{"compound": "random fcc Ag0.75Pd0.25 alloy sheared on (111) by half of 1/6[11-2]", "system": "without segregation", "method": "RPBE on r2SCAN geometries", "remark": "not checked against measurements", "gamma-surface energy (GSFE) [mJ/m²]": 106}
{"compound": "halfway point of the 1/2[1-11](110) slip path in a random bcc W0.25Ta0.75 alloy", "system": "without segregation", "method": "r2SCAN meta-GGA", "remark": "not checked against measurements", "gamma-surface energy (GSFE) [mJ/m²]": 1021}
{"compound": "the midpoint of the slip by 1/3[1-100] on (0001) in a random hcp Ru0.5Re0.5 alloy", "system": "without segregation", "method": "PBEsol on r2SCAN geometries", "remark": "not checked against measurements", "gamma-surface energy (GSFE) [mJ/m²]": 952}
{"compound": "random fcc Cu0.917Ge0.083 alloy sheared on (111) by half of 1/6[11-2]", "system": "without segregation", "method": "RPBE on r2SCAN geometries", "remark": "not checked against measurements", "gamma-surface energy (GSFE) [mJ/m²]": 117}